F1 La1 O3 Se1 (0 1 0) (P2₁/m, no. 11), 7.4 Å thick by HSE12s (remark: doubtful: it includes the strain energy of another functional's geometry) → surface energy per unit area 0.36 J/m²
Hg1 Se1 Sn1 (Cmme, no. 67), V_Sn⁰ center, supercell size: 24 atoms by HSE06 → mean density of states in a window of roughly ±0.4 eV centred on E_F 0.206 states/eV per atom
Mg2SeTe (R3m), S substituting for Se, 1 in 16 by DD-r²SCANH → theoretical max. energy gap near E_F 3.380 eV, theoretical HOMO-LUMO energy gap ΔE_HL 3.380 eV
Sc2TiZn3 (P4/mmm), (110) surface, 6.9 Å film by HSEsol (remark: doubtful: it includes the strain energy of another functional's geometry) → surface energy per unit area 1.69 J/m²